DFT results

We ran OFR2 on Ge₃Ru₇Si (space group P6̄m2, #187) and found that its D(E) averaged from about 0.4 eV below to about 0.4 eV above E_F is 0.953 states/eV per atom, its spin polarization P close to the Fermi level is -5.26 % and its maximum site-projected spin moment is 0.861 μ_B. We ran r2SCAN on FeHfMnRh (space group P4̄2m, #111) and found that its D(E) averaged from about 0.4 eV below to about 0.4 eV above E_F is 0.797 states/eV per atom, its spin polarization P close to the Fermi level is 13.63 % and its maximum site-projected spin moment is 3.624 μ_B. We ran PBEsol on V2MoSi5C8 (space group R3m) and found that its D(E) averaged from about 0.4 eV below to about 0.4 eV above E_F is 0.376 states/eV per atom. We ran HSEsol on Co₂P (dicobalt phosphide) (space group I4/mmm, #139) (remark: doubtful) and found that its D(E) averaged from about 0.4 eV below to about 0.4 eV above E_F is 0.273 states/eV per atom. We ran HISS on BaCa₂Zn₁₁ (space group Immm, #71) (+1.12% [001]/[100] shear strain) and found that its D(E) averaged from about 0.4 eV below to about 0.4 eV above E_F is 0.268 states/eV per atom. We ran BEEF-vdW on Fe2Al3Ga (space group Fd-3m) (on the lattice of Fe2Al3Si) and found that its D(E) averaged from about 0.4 eV below to about 0.4 eV above E_F is 0.679 states/eV per atom. We ran LDA on Pd₁₁Zr₉ (space group I4/m, #87) and found that its D(E) averaged from about 0.4 eV below to about 0.4 eV above E_F is 0.899 states/eV per atom. When GeIr₂SiZr (space group I4mm, #107) (under uniaxial strain of -4.5% in the [001] direction) is calculated with SOGGA11, the D(E) averaged from about 0.4 eV below to about 0.4 eV above E_F is 0.419 states/eV per atom, the strain energy per atom is 28.92 meV/atom and the σ (uniaxial, tension positive) is -12.59 GPa. When Ag₂Ni₂O₆Te (space group C2/m, #12) is calculated with r2SCAN, the D(E) averaged from about 0.4 eV below to about 0.4 eV above E_F is 0.123 states/eV per atom, the spin polarization P close to the Fermi level is 63.77 % and the maximum site-projected spin moment is 1.616 μ_B. When Mn₂RuSn (space group F4̄3m, #216) (moments aligned ↑↑↓↓) is calculated with PBEsol (remark: doubtful), the D(E) averaged from about 0.4 eV below to about 0.4 eV above E_F is 1.132 states/eV per atom and the energy relative to the ferromagnetically initialized state is -98.30 meV per Mn atom. We ran rev-vdW-DF2 on W2Re3S6Se4 (space group Cm) and found that its D(E) averaged from about 0.4 eV below to about 0.4 eV above E_F is 0.352 states/eV per atom. We ran PBEsol on ScCoC (space group P42/mmc) (spins alternating (001) planes) and found that its D(E) averaged from about 0.4 eV below to about 0.4 eV above E_F is 0.664 states/eV per atom and its total energy with respect to the ferromagnetically initialised solution is 2.49 meV per Co atom.